Q: What does r²SCAN give for a sodium atom occupying a zinc lattice site (NaZn) in zinc tin oxide Zn<sub>2</sub>SnO<sub>4</sub> (P4<sub>1</sub>22, tetragonal) (Wyckoff 4a site, 6-fold coordinated by O, mean neighbour distance 2.12 Å)?
A: The Bader charge of the Na atom in charge state -1 is 0.85 e.

Q: What does r²SCAN give for Na on Al's site in InAl3As4 (P-43m) (an ordered alloy)?
A: The Bader charge of the Na atom in charge state 0 is 0.79 e and the Bader charge of the Na atom in charge state -2 is 0.79 e.